Measurements on CaO (Fm-3m) find a smallest direct gap of 6.88 eV (NaCl structure, 2 K, at X) and a density of 3.3 g/cm³ (lime, cubic). When rock salt CaO (Fm$\bar{3}$m) is calculated with r2SCANh, the calculated least direct gap is 5.48 eV, the density is 3.39 g/cm³ and the energy above competing phases is -973 meV/atom.

When ordered Zr$_{0.75}$Ti$_{0.25}$O$_{2}$ (Fmm2) is calculated with HSE06, the calculated least direct gap is 5.22 eV and the density is 5.67 g/cm³.

We ran HSE06 on As$_{2}$CuGa$_{3}$Te$_{2}$ (P$\bar{4}$m2) and found that its calculated least direct gap is 0.93 eV.

We ran PBE0 on AlAsO$_{3}$ (R$\bar{3}$) and found that its calculated least direct gap is 6.90 eV, its density is 3.43 g/cm³ and its energy above competing phases is -6 meV/atom.

When AsPSiZn (I2$_{1}$2$_{1}$2$_{1}$) is calculated with HSE06, the calculated least direct gap is 1.86 eV and the calculated band gap with spin-orbit coupling is 1.77 eV.

We ran HSE06 on laurionite-type BaHIO and found that its calculated least direct gap is 5.17 eV.

When CuAu-ordered GaAlAs2 (P-4m2) is calculated with HSE06, the calculated least direct gap is 1.97 eV.

We ran HSE06 on GeO$_{5}$Sr$_{3}$ (P4/ncc) and found that its calculated least direct gap is 4.58 eV, its calculated band gap with spin-orbit coupling is 4.58 eV, its density is 4.80 g/cm³ and its energy above competing phases is 3 meV/atom.

In experiments on As2CdSi (I-42d), the band gap is 1.55 eV (chalcopyrite, at Γ) and the density is 5.12 g/cm³ (chalcopyrite, from lattice constants). When chalcopyrite As$_{2}$CdSi is calculated with r2SCANh, the calculated least direct gap is 1.61 eV, the calculated band gap with spin-orbit coupling is 1.57 eV, the density is 5.07 g/cm³ and the energy above competing phases is -52 meV/atom.

When SbScTe$_{3}$ (Pnma) is calculated with HSE06, the calculated least direct gap is 1.18 eV.

We ran HSE06 on Cu4HfSe4 (I-42m) and found that its calculated least direct gap is 2.44 eV.

When KLiSe (P4/nmm) is calculated with HSE06, the calculated least direct gap is 3.56 eV.